Simulation summary

Crystal	Symmetry	Theory	Result
GaMn6N2Ni	Fm-3m	r2SCAN meta-GGA	absorptive part of the interband relative permittivity at 0.5 eV 31; absorptive part of the interband relative permittivity at 0.75 eV 29; absorptive part of the interband relative permittivity at 1 eV 21; absorptive part of the interband relative permittivity at 1.25 eV 17; absorptive part of the interband relative permittivity at 1.5 eV 17; absorptive part of the interband relative permittivity at 2 eV 17
BiNRhSr2	P4/mmm	r2SCAN+rVV10	absorptive part of the interband relative permittivity at 0.5 eV 51; absorptive part of the interband relative permittivity at 0.75 eV 32; absorptive part of the interband relative permittivity at 1 eV 15; absorptive part of the interband relative permittivity at 1.25 eV 9.8; absorptive part of the interband relative permittivity at 1.5 eV 4.8; absorptive part of the interband relative permittivity at 2 eV 4.6
As2CaNi2	I4/mmm	r2SCAN meta-GGA	absorptive part of the interband relative permittivity at 0.5 eV 34; absorptive part of the interband relative permittivity at 0.75 eV 18; absorptive part of the interband relative permittivity at 1 eV 11; absorptive part of the interband relative permittivity at 1.25 eV 17; absorptive part of the interband relative permittivity at 1.5 eV 16; absorptive part of the interband relative permittivity at 2 eV 15
AsTe2Y3	P-3m1	r2SCAN+rVV10	absorptive part of the interband relative permittivity at 3 eV 5.3; absorptive part of the interband relative permittivity at 5 eV 8.4
Al2CoMn	P4/mmm	r2SCAN meta-GGA	absorptive part of the interband relative permittivity at 0.5 eV 7.9; absorptive part of the interband relative permittivity at 0.75 eV 9.6; absorptive part of the interband relative permittivity at 1 eV 15; absorptive part of the interband relative permittivity at 1.25 eV 19; absorptive part of the interband relative permittivity at 1.5 eV 19; absorptive part of the interband relative permittivity at 2 eV 18
Al3Ca7N2	Cmmm	r2SCAN meta-GGA	absorptive part of the interband relative permittivity at 3 eV 13; absorptive part of the interband relative permittivity at 5 eV 3.9
CaPtAu3	Cmcm	r2SCAN meta-GGA	absorptive part of the interband relative permittivity at 0.5 eV 43; absorptive part of the interband relative permittivity at 0.75 eV 29; absorptive part of the interband relative permittivity at 1 eV 23; absorptive part of the interband relative permittivity at 1.25 eV 19; absorptive part of the interband relative permittivity at 1.5 eV 23; absorptive part of the interband relative permittivity at 2 eV 17
LaMgNiAl	Amm2	r2SCAN meta-GGA	absorptive part of the interband relative permittivity at 3 eV 13; absorptive part of the interband relative permittivity at 5 eV 5.9
SiZr2	I4/mcm	r2SCAN meta-GGA	absorptive part of the interband relative permittivity at 0.5 eV 39; absorptive part of the interband relative permittivity at 0.75 eV 36; absorptive part of the interband relative permittivity at 1 eV 36; absorptive part of the interband relative permittivity at 1.25 eV 27; absorptive part of the interband relative permittivity at 1.5 eV 22; absorptive part of the interband relative permittivity at 2 eV 19
TiW	Amm2	r2SCAN meta-GGA	absorptive part of the interband relative permittivity at 3 eV 17; absorptive part of the interband relative permittivity at 5 eV 19
Zr2PdCu3Al2	P3m1	r2SCAN meta-GGA	absorptive part of the interband relative permittivity at 0.5 eV 47; absorptive part of the interband relative permittivity at 0.75 eV 41; absorptive part of the interband relative permittivity at 1 eV 24; absorptive part of the interband relative permittivity at 1.25 eV 19; absorptive part of the interband relative permittivity at 1.5 eV 16; absorptive part of the interband relative permittivity at 2 eV 19
Au4Ge2Y	Cmmm	r2SCAN meta-GGA	absorptive part of the interband relative permittivity at 0.5 eV 42; absorptive part of the interband relative permittivity at 0.75 eV 38; absorptive part of the interband relative permittivity at 1 eV 33; absorptive part of the interband relative permittivity at 1.25 eV 26; absorptive part of the interband relative permittivity at 1.5 eV 17; absorptive part of the interband relative permittivity at 2 eV 16
CaNi2Sb	R-3m	r2SCAN meta-GGA	absorptive part of the interband relative permittivity at 3 eV 6.6; absorptive part of the interband relative permittivity at 5 eV 5.7
Ag2GdZn3	P6/mmm	r2SCAN meta-GGA	absorptive part of the interband relative permittivity at 0.5 eV 104; absorptive part of the interband relative permittivity at 0.75 eV 52; absorptive part of the interband relative permittivity at 1 eV 26; absorptive part of the interband relative permittivity at 1.25 eV 18; absorptive part of the interband relative permittivity at 1.5 eV 19; absorptive part of the interband relative permittivity at 2 eV 11
Au2Ba3Ge2	Immm	r2SCAN meta-GGA	absorptive part of the interband relative permittivity at 3 eV 9.6; absorptive part of the interband relative permittivity at 5 eV 6.0
Ca3Cu2Zn7	R-3m	r2SCAN meta-GGA	absorptive part of the interband relative permittivity at 0.5 eV 119; absorptive part of the interband relative permittivity at 0.75 eV 56; absorptive part of the interband relative permittivity at 1 eV 39; absorptive part of the interband relative permittivity at 1.25 eV 28; absorptive part of the interband relative permittivity at 1.5 eV 21; absorptive part of the interband relative permittivity at 2 eV 8.5
AsCrNi5	P4/mmm	r2SCAN meta-GGA	absorptive part of the interband relative permittivity at 3 eV 14; absorptive part of the interband relative permittivity at 5 eV 7.4
CuGe2MnY	I-4m2	r2SCAN meta-GGA	absorptive part of the interband relative permittivity at 3 eV 13; absorptive part of the interband relative permittivity at 5 eV 9.6
FeMn2V	F-43m	r2SCAN meta-GGA	absorptive part of the interband relative permittivity at 3 eV 16; absorptive part of the interband relative permittivity at 5 eV 7.4
RuSe2Y4	Cmcm	r2SCAN+rVV10	absorptive part of the interband relative permittivity at 0.5 eV 42; absorptive part of the interband relative permittivity at 0.75 eV 27; absorptive part of the interband relative permittivity at 1 eV 17; absorptive part of the interband relative permittivity at 1.25 eV 18; absorptive part of the interband relative permittivity at 1.5 eV 12; absorptive part of the interband relative permittivity at 2 eV 12
Ti3Mn3Ge2Si	P-62m	r2SCAN meta-GGA	absorptive part of the interband relative permittivity at 0.5 eV 41; absorptive part of the interband relative permittivity at 0.75 eV 40; absorptive part of the interband relative permittivity at 1 eV 33; absorptive part of the interband relative permittivity at 1.25 eV 26; absorptive part of the interband relative permittivity at 1.5 eV 24; absorptive part of the interband relative permittivity at 2 eV 22
AlPd6Sn	P4/mmm	r2SCAN meta-GGA	absorptive part of the interband relative permittivity at 3 eV 12; absorptive part of the interband relative permittivity at 5 eV 5.8
Ga3SiSr2	Fmmm	r2SCAN meta-GGA	absorptive part of the interband relative permittivity at 0.5 eV 21; absorptive part of the interband relative permittivity at 0.75 eV 6.5; absorptive part of the interband relative permittivity at 1 eV 4.9; absorptive part of the interband relative permittivity at 1.25 eV 5.4; absorptive part of the interband relative permittivity at 1.5 eV 11; absorptive part of the interband relative permittivity at 2 eV 19
BaAu	Cmcm	r2SCAN meta-GGA	absorptive part of the interband relative permittivity at 3 eV 5.8; absorptive part of the interband relative permittivity at 5 eV 4.8
Ca3Ag3Al8	Immm	r2SCAN meta-GGA	absorptive part of the interband relative permittivity at 0.5 eV 31; absorptive part of the interband relative permittivity at 0.75 eV 22; absorptive part of the interband relative permittivity at 1 eV 29; absorptive part of the interband relative permittivity at 1.25 eV 46; absorptive part of the interband relative permittivity at 1.5 eV 33; absorptive part of the interband relative permittivity at 2 eV 25
AgAl2Y	R-3m	r2SCAN meta-GGA	absorptive part of the interband relative permittivity at 0.5 eV 84; absorptive part of the interband relative permittivity at 0.75 eV 41; absorptive part of the interband relative permittivity at 1 eV 24; absorptive part of the interband relative permittivity at 1.25 eV 20; absorptive part of the interband relative permittivity at 1.5 eV 19; absorptive part of the interband relative permittivity at 2 eV 19
AgIrMg5	P4/mmm	r2SCAN meta-GGA	absorptive part of the interband relative permittivity at 0.5 eV 43; absorptive part of the interband relative permittivity at 0.75 eV 39; absorptive part of the interband relative permittivity at 1 eV 31; absorptive part of the interband relative permittivity at 1.25 eV 27; absorptive part of the interband relative permittivity at 1.5 eV 22; absorptive part of the interband relative permittivity at 2 eV 12
AgMg11Sr	C2/m	r2SCAN meta-GGA	absorptive part of the interband relative permittivity at 3 eV 4.3; absorptive part of the interband relative permittivity at 5 eV 1.0
Cu2KP2Sc	P-3m1	r2SCAN meta-GGA	absorptive part of the interband relative permittivity at 0.5 eV 0.01; absorptive part of the interband relative permittivity at 0.75 eV 0.07; absorptive part of the interband relative permittivity at 1 eV 0.65; absorptive part of the interband relative permittivity at 1.25 eV 1.6; absorptive part of the interband relative permittivity at 1.5 eV 5.8; absorptive part of the interband relative permittivity at 2 eV 19
RhTa3Zr2	P63/mmc	r2SCAN meta-GGA	absorptive part of the interband relative permittivity at 0.5 eV 69; absorptive part of the interband relative permittivity at 0.75 eV 47; absorptive part of the interband relative permittivity at 1 eV 44; absorptive part of the interband relative permittivity at 1.25 eV 40; absorptive part of the interband relative permittivity at 1.5 eV 37; absorptive part of the interband relative permittivity at 2 eV 30
Sr2SnGe2	P4/mbm	r2SCAN meta-GGA	absorptive part of the interband relative permittivity at 0.5 eV 48; absorptive part of the interband relative permittivity at 0.75 eV 25; absorptive part of the interband relative permittivity at 1 eV 16; absorptive part of the interband relative permittivity at 1.25 eV 16; absorptive part of the interband relative permittivity at 1.5 eV 22; absorptive part of the interband relative permittivity at 2 eV 20
HfZrSbP	P-3m1	r2SCAN meta-GGA	absorptive part of the interband relative permittivity at 0.5 eV 56; absorptive part of the interband relative permittivity at 0.75 eV 42; absorptive part of the interband relative permittivity at 1 eV 33; absorptive part of the interband relative permittivity at 1.25 eV 28; absorptive part of the interband relative permittivity at 1.5 eV 24; absorptive part of the interband relative permittivity at 2 eV 15